{"compound": "bare anatase TiO2(101)", "system": "one impact of a neutral 25 eV Ar atom, incident along the normal, aimed at a point 0.1 Å from the highest Ti atom, on a line that passes 1.58 Å from O at the top and 0.10 Å from Ti 0.9 Å below the top, slab at 0 K, at the moment of the greatest force on the projectile", "method": "r2SCAN+rVV10 on r2SCAN geometries", "remark": "not checked against measurements; one trajectory, not a mean", "relative potential energy (reference: substrate at rest, projectile far from the surface) [eV]": 15.38}
{"compound": "bare θ-TaN(0001), ending in Ta", "system": "surface Ta atom (bonded to 3 N, and to 2 C and 2 O of the adsorbate; 0.1 Å above the adsorbate-free surface's top heavy atom) beside reacted Mo(CO)6 (split into C5MoO5 (on Ta) and CO (on Ta)), coverage 1.12 × 10¹⁴ cm⁻²", "method": "r2SCAN+rVV10", "remark": "the surface is metastable, as it has a lower form; other products may be lower", "Ta-N bond length (min) [angstrom]": 2.21, "longest Ta–N bond length [angstrom]": 2.32, "length of the shortest tantalum–carbon bond to the adsorbate [angstrom]": 2.30, "largest Ta(surface)–C(adsorbate) bond distance [angstrom]": 2.41, "length of the shortest tantalum–oxygen bond to the adsorbate [angstrom]": 2.30, "largest Ta(surface)–O(adsorbate) bond distance [angstrom]": 2.32}
{"compound": "protolysis RuOF4 + HN(CH3)2 → RuO(N(CH3)2)F3 + HF (gas phase)", "method": "r2SCAN-D4//ωB97X-D3(BJ)", "remark": "the same calculation in ωB97M-V missed its lab check on transition metals' reaction enthalpies", "ΔH of reaction at 298 K [kJ/mol]": -104.4}
{"compound": "CaO", "space_group": "Fm-3m", "system": "in tension along [111], other stresses relaxed", "method": "RPBE", "remark": "not checked against measurements; in r2SCAN an instability sets in before the peak", "engineering tensile strain at peak stress [%]": 40}
{"compound": "cubic Y2O3", "space_group": "Ia-3", "system": "F on O's site next to F on O's site, charge +1, spin 1/2, about C1 symmetry, nucleus: O with 4 Y at 2.22 to 2.33 Å, 4.23 Å from the atom with the most spin", "method": "r2SCAN on HSE06 geometries", "remark": "this charge is never the stable one", "e²qQ/h for ¹⁷O [MHz]": -0.71, "spin density integrated over the atom's Voronoi cell [electrons]": 0.043}
{"compound": "the aqueous cleavage of the Sc-N bond of ScF2(H2O)-NHSc(OH)2(H2O) (a cluster model of ScN) by water", "system": "3 further explicit waters, in pure water, hydrolysis", "method": "ωB97M-V/C-PCM//B3LYP-D4", "remark": "this method missed its lab check; the metal has fewer neighbors than in many solids, so may react far more easily than its film; the metal may hold too few waters; ωB97M-V's barriers on metals are below measured ones; forms with a further bridge, which can be much lower, were left out", "Gibbs energy of activation at 25 °C taken as the largest increase from the reactants or any preceding minimum [kJ/mol]": 41.0, "log10 of the pseudo-first-order Eyring rate constant per bond in s⁻¹ at 25 °C in pure water": 5.6}
{"compound": "amorphous Al2O3 with 7.2 OH groups/nm²", "system": "N atom (bonded to 2 C and Zr; one of 3 alike) of intact adsorbed Zr(NMe2)4, coverage 0.45 × 10¹⁴ cm⁻²", "method": "r2SCAN+rVV10", "remark": "one small patch, and a learned potential made the glass; the surface is metastable, as it has a lower form; at best metastable, as a reacted form is lower", "N-C bond distance [angstrom]": 1.45, "N-Zr bond distance [angstrom]": 2.04, "height relative to the topmost heavy atom of the surface before adsorption [angstrom]": 2.9}
{"compound": "surface-hydroxylated m-HfO2(-111) (2.3 OH_t and 2.3 OH_br per nm²)", "system": "surface O atom (bonded to H and 3 Hf; donating an H bond to Cl; 1.1 Å below the adsorbate-free surface's top heavy atom) beside reacted SiMeCl3 (split into CH3Cl2Si (on Hf and O) and Cl (on Hf)), coverage 0.76 × 10¹⁴ cm⁻²", "method": "r2SCAN+rVV10", "remark": "other products may be lower", "O-H bond distance [angstrom]": 0.98, "O-Hf bond length (min) [angstrom]": 2.20, "longest O–Hf bond length [angstrom]": 2.43, "H···Cl distance as donor D in D–H···Cl [angstrom]": 2.29}
{"compound": "pre-reactive complex for the protonolysis reaction RhCl(CO)2 + CH3SH → Rh(CH3S)(CO)2 + HCl in the gas phase", "system": "total electron spin 0", "method": "ωB97X-D3(BJ)", "entropy difference ΔS vs. free reactants (298 K, 1 bar) [J/(mol K)]": -167.8, "Hirshfeld partial charge summed over the first reactant's atoms [e]": -0.25}
{"compound": "ZnF2(110) with a single extra ZnF2 formula unit", "system": "ligand transfer F* + BCl3 → Cl* + BFCl2, which hands Cl to the added Zn atom (originally bonded to 5 F), 1.65 nm² supercell", "method": "rev-vdW-DF2//r2SCAN+rVV10", "remark": "not checked against measurements", "adsorption energy before reaction (negative if bound) [eV]": -1.34, "reaction energy from the separated reactants to the adsorbed products, before desorption [eV]": -1.36, "energy of the separated products relative to the separated reactants, in the most stable surface configuration found [eV]": -0.99}
{"compound": "amorphous oxide of Ga and Zn in the atomic ratio 1:1", "system": "O atom (bonded to 1 Ga and 2 Zn; 3.57 Å from the defect) at an O vacancy holding one H (charge +1; as H on metal; the missing O was bonded to 1 Ga and 3 Zn; nearest metals Zn at 1.9 Å, Zn at 1.9 Å, Ga at 2.0 Å, Zn at 2.4 Å and Zn at 3.7 Å)", "method": "r2SCAN meta-GGA", "remark": "such values missed their lab check; a learned potential made the glass", "C_Q(¹⁷O) [MHz]": 5.87, "EFG asymmetry parameter η": 0.48}
{"compound": "amorphous oxide of Ga and Zn in the atomic ratio 1:5", "system": "Zn atom (bonded to 4 O; 2.58 Å from the defect) at interstitial H (charge -1; as a hydroxyl; nearest metals Zn at 2.3 Å, Zn at 2.3 Å, Ga at 2.4 Å, Zn at 2.4 Å and Zn at 2.6 Å)", "method": "HSE06 on r2SCAN geometries", "remark": "such values missed their lab check; a learned potential made the glass; it may ionize in a larger cell; metals trap two of the electrons, and in HSE06 such forms are almost never as stable as charge +1", "⁶⁷Zn C_Q [MHz]": 27.0}
{"compound": "Ir(100) slab with a CHC adsorbate layer", "system": "supercell area of 1.19 nm²", "method": "RPBE//rev-vdW-DF2", "ΔEf per adsorbate at 0.8 nm^-2 vs. CH4(g) and H2(g), mean [eV]": 2.34, "ΔEf per adsorbate at 3.4 nm^-2 vs. CH4(g) and H2(g), mean [eV]": 2.37, "ΔEf per adsorbate at 5.0 nm^-2 vs. CH4(g) and H2(g), mean [eV]": 2.51, "ΔEf per adsorbate at 6.7 nm^-2 vs. CH4(g) and H2(g), mean [eV]": 2.70, "ΔEf per adsorbate at 7.6 nm^-2 vs. CH4(g) and H2(g), mean [eV]": 3.00, "ΔEf per adsorbate at 8.4 nm^-2 vs. CH4(g) and H2(g), mean [eV]": 3.30}
{"compound": "zircon (ZrSiO4)", "system": "H-La pair (H_i–La_Zr), charge +1, spin 1/2, about C1 symmetry, nucleus: La with 8 O at 2.29 to 2.58 Å, part of the defect, 2.58 Å from the atom with the most spin", "method": "HSE06 hybrid DFT", "remark": "this charge is never the stable one", "spin density integrated over the atom's Voronoi cell [electrons]": 0.007, "integrated s spin density inside the atomic PAW sphere [electrons]": 0.001, "p-projected spin magnetization within the atom's PAW sphere [electrons]": 0.008, "d-projected spin magnetization within the atom's PAW sphere [electrons]": -0.001}
{"compound": "iPrOH adsorbed on hydroxylated wurtzite ZnO(0001), with 5.6 bridging OH per nm²", "system": "non-dissociative adsorption, θ = 0.92 nm⁻²", "method": "r2SCAN+rVV10", "remark": "the slab has an unscreened polarization field; at best metastable, as a reacted form is lower in r2SCAN+rVV10; a bond of the surface opens", "shortest interfacial O-Zn bond, adsorbate O to substrate Zn [angstrom]": 2.02, "shortest H-bond length, O-H···O, measured from the adsorbate's H to the acceptor O [angstrom]": 1.35, "largest change in O-H bond length on adsorption [angstrom]": 0.139}
{"compound": "2H-molybdenum ditelluride", "system": "substitutional Ga on the Mo site", "method": "r2SCAN+rVV10 with HSE06 band edges", "remark": "a charge may not be stable; such peaks were too low in GaN; this method missed its lab check on levels", "peak emission energy Eem for hole capture at charge -1 (if radiative) [eV]": 0.54}
{"compound": "ordered Ga0.875Al0.125As", "space_group": "F-43m", "system": "substitutional I on the As site, ordered alloy, 16e site, first shell of 1 Al and 3 Ga atoms, mean neighbour distance 2.45 Å", "method": "r2SCAN meta-GGA", "QTAIM charge of the I atom with the defect in the +2 charge state [e]": -0.53, "QTAIM charge of the I atom with the defect in the 0 charge state [e]": -0.58}
{"compound": "OH-terminated 4H-SiC(0001) (one OH per surface Si atom)", "system": "W atom (in F5W; bonded to 5 F, and to O of the surface) of the adsorbed product of the step O-H* + WF6 → O-WF5* + HF, coverage 1.02 × 10¹⁴ cm⁻²", "method": "r2SCAN ΔSCF on r2SCAN+rVV10 geometries", "remark": "its lab check passed, but had no case like this; an idealized termination; its calibration, in a metal, may not carry over; the product may have lower forms; less sure, as electrons probably drifted into a level that the hole pulls down; functionals disagree widely; less sure for a transition metal in a compound", "W 4f7/2 core ionization energy (relative to the vacuum level of the surface with no adsorbate, calibrated using one experimental peak) [eV]": 41.74}
{"compound": "interstitial H near the orthorhombic HfO2(100)/amorphous SiO2 interface", "system": "amorphous SiO2 layer, 1.5 Å away from interface 2, bonded to 1 oxygen when the charge is +1, and to 1 hafnium and 1 silicon when it is -1", "method": "HISS", "remark": "one site in one model; a metastable level in HSE06; the H stays a proton, with its electrons on the stack's own atoms; its depth differs with its charge; the same calculation in HSE06 missed its lab check", "defect charge transition energy (0/-1) above the valence band edge of orthorhombic HfO2 [eV]": 3.32}
{"compound": "the reaction MoCl5* → MoCl4* + Cl* on Si-terminated tetragonal MoSi2(112) precovered with 6.5 CH3 per nm²", "system": "1.24 nm² cell", "method": "harmonic transition-state theory on RPBE//rev-vdW-DF2", "remark": "the surface itself rearranges; includes a transfer of charge that depends on the cell, and is probably overstated; it may split as it lands; the layer has a lower arrangement that the search missed; may include a further rebuilding of the surface; may be too fast, as any rise to the separated fragments isn't counted", "200 °C forward rate constant, log10(k/s⁻¹)": 4.9, "300 °C forward rate constant, log10(k/s⁻¹)": 6.3, "400 °C forward rate constant, log10(k/s⁻¹)": 7.2}
{"compound": "near-interface H interstitial in SiO2/Si(111)", "system": "0.8 Å into the Si from interface 1, bonded to 2 Si at charge +1, bonded to 1 Si at charge -1", "method": "TASK", "remark": "one site in one model; a metastable level in HSE06; the same calculation in HSE06 missed its lab check", "trap energy ET − EV for the +1/0 transition, referenced to the Si valence band [eV]": 0.85}
{"compound": "second intermediate in the aqueous cleavage of the Si-O bond of SiF3-OH by H2PO4⁻", "system": "3 further explicit waters, etchant at 1 mol/L, associative path; at this point: adduct", "method": "ωB97M-V/SMD//B3LYP-D4", "Si-O WBO (bond to leaving group)": 0.45, "IAO partial charge of the central Si [e]": 2.04, "IAO atomic charge on the departing O atom [e]": -0.73}
{"compound": "amorphous In-Ga-Zn oxide (In:Ga:Zn = 3:2:1)", "system": "Zn atom (bonded to 4 O; 3.90 Å from the defect) at interstitial H (charge -1; as a hydroxyl; nearest metals Ga at 2.4 Å, In at 2.7 Å, Ga at 2.8 Å, Ga at 3.0 Å and Ga at 3.0 Å)", "method": "r2SCAN meta-GGA", "remark": "not checked against measurements; a learned potential made the glass; metals trap two of the electrons, and in HSE06 such forms are almost never as stable as charge +1; without the cell's charged background, about 0.2 eV higher per unit of positive charge; with the core hole its sign may differ", "ΔEB(Zn 1s, initial state) with respect to the pristine-film Zn average [eV]": 0.18, "Zn 1s binding energy shift in the initial-state approximation, relative to the same atom without the defect [eV]": 0.06}
{"compound": "HfO2:(Ca,Mo) in the polar Pca2₁ phase, on 3.12% and 3.12% of cation sites respectively", "system": "fully relaxed (zero stress), one Hf30CaMoO64 SQS realization, single ferroelectric domain, Voigt axes 1 ∥ long lattice vector and 3 ∥ P counted from fluorite", "method": "DFT-LDA", "remark": "not checked against measurements", "C44 [GPa]": 92, "C55 [GPa]": 96, "C66 [GPa]": 137}